Computed values

At the HSE06 level, OsRhPtNi in Pmmm, no. 47 shows a DOS within ~0.2 eV of E_F of 0.770 states/eV per atom and an average band velocity magnitude at E_F of 6.037 10⁵ m/s.
According to MACE-MPA-0 (machine-learned potential), TiGeO4 in P-421m, no. 113 has a mean atomic volume of 10.2 Å3/atom.
According to SevenNet-0 (machine-learned potential), YAl in Cmcm has a G_VRH of 19.40 GPa, a Young's modulus E in the Hill approximation of 52.42 GPa, a Hill-averaged Poisson ratio of 0.351, a polycrystalline longitudinal sound velocity of 4.610 km/s, an isotropic aggregate V_S of 2.207 km/s and an elastic Debye temperature θ_D of 255.6 K.
According to PBEsol, CrRh3 in Pm-3m, no. 221 (+2% (001) biaxial strain, out-of-plane dimension fixed) has a magnetic moment of 0.30 μB per atom.
According to MACE-MPA-0 (machine-learned potential), Zn3N2 in I4/mmm has a G_VRH of 32.52 GPa, a Young's modulus E in the Hill approximation of 90.23 GPa, an elastic tensor component C11 of 253.7 GPa, an elastic tensor component C12 of 63.36 GPa, an elastic tensor component C13 of 78.60 GPa and an elastic tensor component C33 of 253.9 GPa.
According to vdW-DF-C09, WCl3Br in C2/m, no. 12 (at a pressure of 0.5 GPa) has a mean atomic volume of 22.6 Å3/atom.
At the HSE06@PBE level, CsLuCl2Br2 in R3m, no. 160 shows a theoretical band-gap energy of 5.46 eV.
At the AM05 level, KCdFBrCl in Cm, no. 8 (remark: doubtful: it includes the strain energy of another functional's geometry) shows a formation enthalpy of -1.82 eV per atom.